* NiZnMg$_{2}$ (space group P4/mmm, no. 123): WC electronic density of states near the Fermi level (within about 0.2 eV) 0.395 states/eV per atom
* Zn$_{2}$Pd$_{3}$Hf (space group P4/mmm, no. 123), at the lattice parameters of NbPd$_{3}$Zn$_{2}$: optB86b-vdW electronic density of states near the Fermi level (within about 0.2 eV) 0.383 states/eV per atom
* ZrTe$_{2}$ (space group R$\bar{3}$m, no. 166), uniaxial [11$\bar{2}$0] strain of -2.4%: vdW-DF3-opt2 electronic density of states near the Fermi level (within about 0.2 eV) 0.330 states/eV per atom, average v$_{F}$ 5.397 10⁵ m/s, ΔE vs. the undeformed cell 3.476 meV/atom, σ$_{uniaxial}$ (tensile > 0) -1.613 GPa
* CoAlGe (space group P4/nmm): r²SCAN+rVV10 electronic density of states near the Fermi level (within about 0.2 eV) 0.327 states/eV per atom, spin polarization near the Fermi level 21.35 %, max. atomic spin moment m$_{s}$ 0.653 μ_B
* ZrGe (space group Cmcm, no. 63): PBEsol electronic density of states near the Fermi level (within about 0.2 eV) 0.325 states/eV per atom, average v$_{F}$ 4.365 10⁵ m/s
* GaPtMg$_{2}$Sr (space group I4mm, no. 107): SOGGA11 electronic density of states near the Fermi level (within about 0.2 eV) 0.584 states/eV per atom
* Cu$_{2}$MgSrSi$_{2}$ (space group P$\bar{3}$m1, no. 164), at the lattice parameters of SrMgPt$_{2}$Si$_{2}$: BLYP+SOC electronic density of states near the Fermi level (within about 0.2 eV) 0.441 states/eV per atom
* PtAsTe (space group Pmn2$_{1}$, no. 31): vdW-DF-cx electronic density of states near the Fermi level (within about 0.2 eV) 0.504 states/eV per atom
* LaAgMgCa (space group F$\bar{4}$3m, no. 216): PBEsol electronic density of states near the Fermi level (within about 0.2 eV) 0.779 states/eV per atom, average v$_{F}$ 3.473 10⁵ m/s, modulus of rigidity (Hill average) 19.11 GPa, aggregate Young's modulus Y (VRH) 49.52 GPa, second-order elastic constant C$_{11}$ 57.91 GPa, second-order elastic constant C$_{12}$ 31.70 GPa
* Al4NP2Bi (space group P-4m2): PBEsol electronic density of states near the Fermi level (within about 0.2 eV) 0.159 states/eV per atom, modulus of rigidity (Hill average) 26.56 GPa, aggregate Young's modulus Y (VRH) 72.13 GPa, second-order elastic constant C$_{11}$ 121.7 GPa, second-order elastic constant C$_{12}$ 75.29 GPa, second-order elastic constant C$_{13}$ 71.48 GPa
* Ni2GaAl (space group P63/mmc): AM05 electronic density of states near the Fermi level (within about 0.2 eV) 0.448 states/eV per atom
* Ni$_{2}$CuTa$_{4}$ (space group Cmmm, no. 65): WC electronic density of states near the Fermi level (within about 0.2 eV) 0.968 states/eV per atom